DFT results

At the HSE06 on r²SCAN geometries level, a Ga atom (bonded to 4 O at 1.83 to 1.93 Å) in amorphous InGaZnO4 of low density (5.53 g/cm³) (defect-free, quenched sample 5) (remark: such values missed their lab check; a learned potential made the glass) shows a C_Q(⁷¹Ga) of 15.5 MHz. At the DFT-r2SCAN level, a Ga atom (bonded to 4 O; 3.42 Å from the defect) at an O vacancy holding two H (charge +2; as one H on metal and a hydroxyl; the missing O was bonded to 3 Ga; nearest metals Ga at 1.8 Å, Ga at 1.8 Å, Ga at 2.6 Å, Ga at 3.1 Å and Ga at 3.5 Å) in amorphous Ga2O3 (remark: such values missed their lab check; a learned potential made the glass) shows a C_Q(⁷¹Ga) of -21.7 MHz and an asymmetry η$_{Q}$ of the quadrupole coupling tensor of 0.82. At the DFT-r2SCAN level, a Ga atom (bonded to 4 O; 3.55 Å from the defect) at an O vacancy holding one H (charge +1; as H on metal; the missing O was bonded to 1 In and 3 Ga; nearest metals Ga at 2.0 Å, In at 2.3 Å, Ga at 2.4 Å, Ga at 2.9 Å and In at 3.6 Å) in amorphous InGaO_x (In/Ga = 1/5) (remark: such values missed their lab check; a learned potential made the glass) shows a C_Q(⁷¹Ga) of 19.9 MHz and an asymmetry η$_{Q}$ of the quadrupole coupling tensor of 0.71. At the DFT-r2SCAN level, a Ga atom (bonded to 4 O; 3.62 Å from the defect) at an O vacancy (charge +2; the missing O was bonded to 1 In and 2 Ga; nearest metals In at 2.2 Å, Ga at 2.7 Å, Ga at 2.8 Å, In at 3.3 Å and Ga at 3.5 Å) in In-Ga-Zn oxide (amorphous, 1:4:1 metal atomic ratio) (remark: such values missed their lab check; a learned potential made the glass) shows a C_Q(⁷¹Ga) of 14.3 MHz and an asymmetry η$_{Q}$ of the quadrupole coupling tensor of 0.80. At the HSE06 on r²SCAN geometries level, a Ga atom (bonded to 4 O at 1.81 to 1.88 Å) in amorphous In-Ga-Zn oxide (In:Ga:Zn = 1:1:4) (defect-free, quenched sample 1) (remark: such values missed their lab check; a learned potential made the glass) shows a C_Q(⁷¹Ga) of -8.5 MHz. At the DFT-r2SCAN level, a Ga atom (bonded to 4 O; 3.38 Å from the defect) at an O vacancy holding two H (charge 0; as two H on metals; the missing O was bonded to 2 In, 1 Ga and 1 Zn; nearest metals In at 1.8 Å, Ga at 2.1 Å, Zn at 2.4 Å, In at 2.4 Å and In at 3.4 Å) in In-Ga-Zn oxide (amorphous, 2:3:1 metal atomic ratio) (remark: such values missed their lab check; a learned potential made the glass) shows a C_Q(⁷¹Ga) of 12.9 MHz and an asymmetry η$_{Q}$ of the quadrupole coupling tensor of 0.31. At the LAK on r²SCAN geometries level, a Ga atom (bonded to 4 O; 3.31 Å from the defect) at an O vacancy holding two H (charge +2; as one H on metal and a hydroxyl; the missing O was bonded to 4 Ga; nearest metals Ga at 1.8 Å, Ga at 2.0 Å, Ga at 2.2 Å, Ga at 2.2 Å and Ga at 3.3 Å) in amorphous InGaO_x (In/Ga = 1/2) (remark: such values missed their lab check; a learned potential made the glass) shows a C_Q(⁷¹Ga) of -20.8 MHz. According to HSE06 on r²SCAN geometries, a Ga atom (bonded to 4 O; 3.05 Å from the defect) at an O vacancy (charge +2; the missing O was bonded to 2 In and 1 Ga; nearest metals In at 2.1 Å, In at 2.7 Å, Ga at 3.0 Å, Ga at 3.1 Å and Ga at 3.2 Å) in amorphous InGaO_x (In/Ga = 1/1) (remark: such values missed their lab check; a learned potential made the glass; includes a lasting rearrangement of the glass) has a C_Q(⁷¹Ga) of -15.8 MHz.